Calculated properties

[harmonic transition-state theory on r2SCAN+rVV10//rev-vdW-DF2] PF3(a) → PF2(a) + F(a) on the Mo(110) facet (remark: the same calculation in rev-vdW-DF2 missed its lab check on barriers): log10(k1/s⁻¹), forward step, T = 200 °C = 9.7, log10(k1/s⁻¹), forward step, T = 300 °C = 10.3, log10(k1/s⁻¹), forward step, T = 400 °C = 10.7, log10 of the reverse rate constant in s⁻¹ at 300 °C, per site at unit coverages = 0.1, log₁₀ of the surface reaction probability per collision from the gas phase at 300 °C = 0.0
[harmonic transition-state theory on optB88-vdW//rev-vdW-DF2] dissociation of adsorbed MoO(OH)Cl2 into adsorbed MoOCl2 and OH on the Si-terminated Mo5Si3(110) surface (remark: the same calculation in rev-vdW-DF2 missed its lab check on barriers; a bond is so stretched that an adsorbate may be little more than its pieces; the barrier may be far too high, as the path may not begin at the reactant's lowest pose; no saddle, as the path falls straight to the products): log10(k1/s⁻¹), forward step, T = 200 °C = 6.7, log10(k1/s⁻¹), forward step, T = 300 °C = 7.6, log10(k1/s⁻¹), forward step, T = 400 °C = 8.3
[harmonic transition-state theory on rev-vdW-DF2] decomposition of adsorbed CH2CNC to adsorbed CH2C and adsorbed CN on the Ru(0001) surface (remark: this method missed its lab check on barriers): log10(k1/s⁻¹), forward step, T = 200 °C = 9.0, log10(k1/s⁻¹), forward step, T = 300 °C = 9.8, log10(k1/s⁻¹), forward step, T = 400 °C = 10.4, log10 of the reverse rate constant in s⁻¹ at 300 °C, per site at unit coverages = 2.2
[harmonic transition-state theory on optB88-vdW//rev-vdW-DF2] CHCHO(a) → CHCO(a) + H(a) on the Rh(211) facet (remark: the same calculation in rev-vdW-DF2 missed its lab check on barriers): log10(k1/s⁻¹), forward step, T = 200 °C = 4.3, log10(k1/s⁻¹), forward step, T = 300 °C = 5.9, log10(k1/s⁻¹), forward step, T = 400 °C = 6.9, log10 of the reverse rate constant in s⁻¹ at 300 °C, per site at unit coverages = 0.6
[harmonic transition-state theory on optB88-vdW//rev-vdW-DF2] reaction Ta((CH3)3CNH)N* → TaN* + (CH3)3CNH* on N-terminated ε-TaN(10-11) (remark: the same calculation in rev-vdW-DF2 missed its lab check on barriers; an earlier saddle may be higher): log10(k1/s⁻¹), forward step, T = 200 °C = 4.9, log10(k1/s⁻¹), forward step, T = 300 °C = 6.4, log10(k1/s⁻¹), forward step, T = 400 °C = 7.5, log10 of the reverse rate constant in s⁻¹ at 300 °C, per site at unit coverages = 5.0
[harmonic transition-state theory on RPBE//rev-vdW-DF2] C2H2* dissociation to 2 CH* on Ir(111) pre-covered with 23.3 B atoms/nm², 1.03 nm² cell (remark: the surface itself rearranges; the layer rearranges into a higher form than its reference, and a lower one may exist; the saddle has no imaginary mode on a rigid slab; the search may have missed a lower arrangement of the layer): log10(k1/s⁻¹), forward step, T = 200 °C = -1.3, log10(k1/s⁻¹), forward step, T = 300 °C = 1.2, log10(k1/s⁻¹), forward step, T = 400 °C = 3.0
[harmonic transition-state theory on optB88-vdW//rev-vdW-DF2] dissociation of adsorbed Mo(CO)5 into adsorbed Mo(CO)4 and CO on the Si-terminated Mo3Si(110) surface (remark: the same calculation in rev-vdW-DF2 missed its lab check on barriers; a bond is so stretched that an adsorbate may be little more than its pieces; the saddle is mainly another motion than the bond's breaking): log10(k1/s⁻¹), forward step, T = 200 °C = 10.5, log10(k1/s⁻¹), forward step, T = 300 °C = 10.9, log10(k1/s⁻¹), forward step, T = 400 °C = 11.2
[harmonic transition-state theory on r2SCAN+rVV10//rev-vdW-DF2] decomposition of adsorbed CH3CO to adsorbed CH3 and adsorbed CO on the Pt(111) surface (remark: the same calculation in rev-vdW-DF2 missed its lab check on barriers): log10(k1/s⁻¹), forward step, T = 200 °C = -0.7, log10(k1/s⁻¹), forward step, T = 300 °C = 1.7, log10(k1/s⁻¹), forward step, T = 400 °C = 3.4, log10 of the reverse rate constant in s⁻¹ at 300 °C, per site at unit coverages = -4.8
[harmonic transition-state theory on r2SCAN+rVV10//rev-vdW-DF2] SiH2* → SiH* + H* on C49 TiSi2(021) (Si-terminated, a < c < b setting) (remark: the same calculation in rev-vdW-DF2 missed its lab check on barriers): log10(k1/s⁻¹), forward step, T = 200 °C = 10.4, log10(k1/s⁻¹), forward step, T = 300 °C = 10.9, log10(k1/s⁻¹), forward step, T = 400 °C = 11.3, log10 of the reverse rate constant in s⁻¹ at 300 °C, per site at unit coverages = 6.1
[harmonic transition-state theory on RPBE//rev-vdW-DF2] the reaction CH3NCNCH2* → CH3NCN* + CH2* on Si-terminated CoSi2(111): log10(k1/s⁻¹), forward step, T = 200 °C = 2.5, log10(k1/s⁻¹), forward step, T = 300 °C = 4.4, log10(k1/s⁻¹), forward step, T = 400 °C = 5.7, log10 of the reverse rate constant in s⁻¹ at 300 °C, per site at unit coverages = 2.2
[harmonic transition-state theory on RPBE//rev-vdW-DF2] C–H activation step C5H6(a) → C5H5(a) + H(a) on tungsten (110): log10(k1/s⁻¹), forward step, T = 200 °C = 11.1, log10(k1/s⁻¹), forward step, T = 300 °C = 11.5, log10(k1/s⁻¹), forward step, T = 400 °C = 11.7, log10 of the reverse rate constant in s⁻¹ at 300 °C, per site at unit coverages = 5.4, log₁₀ of the surface reaction probability per collision from the gas phase at 300 °C = 0.0
[harmonic transition-state theory on RPBE//rev-vdW-DF2] the reaction MoO* → Mo* + O* on Si-terminated hexagonal MoSi2(10-11) (remark: the saddle has no imaginary mode on a rigid slab; the barrier may be far too high, as the path may not begin at the reactant's lowest pose): log10(k1/s⁻¹), forward step, T = 200 °C = 3.8, log10(k1/s⁻¹), forward step, T = 300 °C = 5.3, log10(k1/s⁻¹), forward step, T = 400 °C = 6.4, log10 of the reverse rate constant in s⁻¹ at 300 °C, per site at unit coverages = 7.3
[harmonic transition-state theory on r2SCAN+rVV10//rev-vdW-DF2] elementary step Al(CH3CH(CH2)CH3)3* + Ta(CH3)3Cl2* → Al(CH3CH(CH2)CH3)3Cl* + Ta(CH3)3Cl* over Al3Ta(110) with Al termination (remark: the same calculation in rev-vdW-DF2 missed its lab check on barriers; an adsorbed state has a lower form, perhaps behind a barrier; a lower minimum lies just before the saddle): log₁₀(k1/s⁻¹), forward step, per site with θ = 1 for each adsorbed reactant, T = 200 °C = 12.9, log₁₀(k1/s⁻¹), forward step, per site with θ = 1 for each adsorbed reactant, T = 300 °C = 12.4, log₁₀(k1/s⁻¹), forward step, per site with θ = 1 for each adsorbed reactant, T = 400 °C = 12.1
[harmonic transition-state theory on rev-vdW-DF2] decomposition of surface-bound SiCl3OH to SiCl3* and OH* on Ru/Si-terminated CsCl-type RuSi (110) (remark: this method missed its lab check on barriers; DFT didn't follow the whole path): log10(k1/s⁻¹), forward step, T = 200 °C = 4.7, log10(k1/s⁻¹), forward step, T = 300 °C = 6.0, log10(k1/s⁻¹), forward step, T = 400 °C = 7.0, log10 of the reverse rate constant in s⁻¹ at 300 °C, per site at unit coverages = 2.1, log₁₀ of the surface reaction probability per collision from the gas phase at 300 °C = -6.5
[harmonic transition-state theory on r2SCAN+rVV10//rev-vdW-DF2] reaction AlCpCl2* → AlCpCl* + Cl* on Al/Co-terminated CoAl(110) (remark: the same calculation in rev-vdW-DF2 missed its lab check on barriers; the slab's lower magnetic state isn't used): log10(k1/s⁻¹), forward step, T = 200 °C = 11.9, log10(k1/s⁻¹), forward step, T = 300 °C = 12.0, log10(k1/s⁻¹), forward step, T = 400 °C = 12.1, log10 of the reverse rate constant in s⁻¹ at 300 °C, per site at unit coverages = 10.1, log₁₀ of the surface reaction probability per collision from the gas phase at 300 °C = 0.0
[harmonic transition-state theory on RPBE//rev-vdW-DF2] elementary step CH2CH* → C2H2* + H* at the Al/Sc-terminated (111) surface of Al3Sc: log10(k1/s⁻¹), forward step, T = 200 °C = 9.1, log10(k1/s⁻¹), forward step, T = 300 °C = 9.7, log10(k1/s⁻¹), forward step, T = 400 °C = 10.2, log10 of the reverse rate constant in s⁻¹ at 300 °C, per site at unit coverages = 6.6
[harmonic transition-state theory on optB88-vdW//rev-vdW-DF2] reaction Ti(CH3CH(CH3)O)* → Ti(CH3C(CH3)O)* + H* on Al-terminated γ-TiAl(110) (remark: the same calculation in rev-vdW-DF2 missed its lab check on barriers; the barrier may be too low, as DFT didn't follow the whole path): log10(k1/s⁻¹), forward step, T = 200 °C = 5.1, log10(k1/s⁻¹), forward step, T = 300 °C = 6.4, log10(k1/s⁻¹), forward step, T = 400 °C = 7.3, log10 of the reverse rate constant in s⁻¹ at 300 °C, per site at unit coverages = 6.6
[harmonic transition-state theory on RPBE//rev-vdW-DF2] loss of one H atom from adsorbed CH3CH2CH3 to the surface, forming CH3CH2CH2* and H*, on Al-terminated Al3Ti(110) (remark: the reactant is unbound in this method, so this means little): log10(k1/s⁻¹), forward step, T = 200 °C = -6.8, log10(k1/s⁻¹), forward step, T = 300 °C = -3.6, log10(k1/s⁻¹), forward step, T = 400 °C = -1.3
[harmonic transition-state theory on optB88-vdW//rev-vdW-DF2] the reaction Al(CH3CH(CH2)CH3)(Me-amd)* → Al(CH3CH(CH2)CH3)* + Me-amd* on Al/Ni-terminated NiAl(110), Me-amd: N,N'-dimethylacetamidinate (remark: the same calculation in rev-vdW-DF2 missed its lab check on barriers; the saddle has no imaginary mode on a rigid slab): log10(k1/s⁻¹), forward step, T = 200 °C = 4.3, log10(k1/s⁻¹), forward step, T = 300 °C = 5.6, log10(k1/s⁻¹), forward step, T = 400 °C = 6.5, log10 of the reverse rate constant in s⁻¹ at 300 °C, per site at unit coverages = 10.1
[harmonic transition-state theory on RPBE//rev-vdW-DF2] step in which adsorbed WOF4 and adsorbed SiH3 react to give adsorbed WOF3 and adsorbed SiH3F on Si-terminated tetragonal WSi2(112) (remark: the path may rise further; only an estimate, as no saddle converged): log₁₀(k1/s⁻¹), forward step, per site with θ = 1 for each adsorbed reactant, T = 200 °C = 4.3, log₁₀(k1/s⁻¹), forward step, per site with θ = 1 for each adsorbed reactant, T = 300 °C = 5.4, log₁₀(k1/s⁻¹), forward step, per site with θ = 1 for each adsorbed reactant, T = 400 °C = 6.2, log10 of the reverse rate constant in s⁻¹ at 300 °C, per site at unit coverages = 0.6
[harmonic transition-state theory on optB88-vdW//rev-vdW-DF2] loss of one H atom from adsorbed SiHI3 to the surface, forming SiI3* and H*, on Si-terminated TaSi2(10-12) (remark: the same calculation in rev-vdW-DF2 missed its lab check on barriers): log10(k1/s⁻¹), forward step, T = 200 °C = 10.9, log10(k1/s⁻¹), forward step, T = 300 °C = 11.3, log10(k1/s⁻¹), forward step, T = 400 °C = 11.5, log10 of the reverse rate constant in s⁻¹ at 300 °C, per site at unit coverages = 1.8, log₁₀ of the surface reaction probability per collision from the gas phase at 300 °C = -0.1
[harmonic transition-state theory on optB88-vdW//rev-vdW-DF2] the reaction Cu(CF3C(O)CC(CF3)O)(cod)* → Cu(cod)* + CF3C(O)CC(CF3)O* on Al-terminated θ-CuAl2(001), cod: 1,5-cyclooctadiene (remark: the same calculation in rev-vdW-DF2 missed its lab check on barriers; the barrier may be far too high, as the path may not begin at the reactant's lowest pose): log10(k1/s⁻¹), forward step, T = 200 °C = 9.7, log10(k1/s⁻¹), forward step, T = 300 °C = 10.7, log10(k1/s⁻¹), forward step, T = 400 °C = 11.4, log10 of the reverse rate constant in s⁻¹ at 300 °C, per site at unit coverages = 4.7